DFT results

The (100) surface of Ti2Co3Al in Cmmm (6.2 Å film) was studied in r²SCAN+rVV10 (remark: doubtful), where its N(E) within ~0.2 eV of EF equals 0.670 states/eV per atom, its spin polarization P close to the Fermi level equals 2.30 % and its max. atomic spin moment ms equals 1.294 Bohr magnetons.
Within DFT (PBEsol), the (110) surface of tetragonal PdAsO4 in I4_1md (4.6 Å thin film) is found to have a N(E) within ~0.2 eV of EF of 0.857 states/eV per atom.